DFT-HSE06 gives the (11-20) surface of RbAlPH [P63mc] (7.9 Å film) a slab thickness d between the centres of the outermost atoms of 7.049 angstrom and a closest atom–atom distance of 1.643 angstrom. DFT-HSE06 gives the (110) surface plane of Cs3CoH6 [#225] (6.2 Å thick layer) a slab thickness d between the centres of the outermost atoms of 4.468 angstrom and a closest atom–atom distance of 1.529 angstrom. DFT-HSE06 gives the (010) surface plane of Pb3CdSeTe3 [#38] (13.2 Å thick layer) a slab thickness d between the centres of the outermost atoms of 12.87 angstrom and a closest atom–atom distance of 2.583 angstrom. DFT-HSE06 predicts that the (010) surface plane of CsNa2H2F [#71] (6.9 Å thick layer) has a slab thickness d between the centres of the outermost atoms of 4.850 angstrom and a closest atom–atom distance of 2.163 angstrom. DFT-r2SCAN gives the (101) surface of TaRh [P4/mmm] (9.1 Å film) (remark: doubtful: the cells may differ in a second way, such as a distortion that only some of them made, so their differences needn't come from the stated change) a slab thickness d between the centres of the outermost atoms of 6.754 angstrom and a closest atom–atom distance of 2.661 angstrom. DFT-HSE06 gives the (11-20) surface plane of ordered Rb0.8K0.2H [#166] (8.3 Å thick layer) a slab thickness d between the centres of the outermost atoms of 6.234 angstrom and a closest atom–atom distance of 2.680 angstrom. DFT-HSE06 predicts that the (100) surface plane of Ba2OHI [#12] (18.2 Å thick layer) has a slab thickness d between the centres of the outermost atoms of 16.34 angstrom and a closest atom–atom distance of 2.436 angstrom. DFT-PBEsol gives the (101) surface plane of CeCoSb2 [#129] (7.8 Å thick layer) a slab thickness d between the centres of the outermost atoms of 7.325 angstrom. DFT-r2SCAN gives the (10-10) surface plane of TiNb2Ru3 [#164] (15.2 Å thick layer) (remark: doubtful: the cells may differ in a second way, such as a distortion that only some of them made, so their differences needn't come from the stated change) a slab thickness d between the centres of the outermost atoms of 14.03 angstrom. DFT-HSE06 gives the (100) surface plane of CsAuH3 [#139] (9.3 Å thick layer) a slab thickness d between the centres of the outermost atoms of 8.917 angstrom and a closest atom–atom distance of 1.627 angstrom. DFT-r2SCAN gives the (100) surface plane of Ba2Au5Ga [#107] (13.0 Å thick layer) (remark: doubtful: the cells may differ in a second way, such as a distortion that only some of them made, so their differences needn't come from the stated change) a slab thickness d between the centres of the outermost atoms of 12.57 angstrom. DFT-HSE06 gives the (100) surface plane of YHOSe [#11] (10.3 Å thick layer) a slab thickness d between the centres of the outermost atoms of 8.805 angstrom and a closest atom–atom distance of 0.967 angstrom.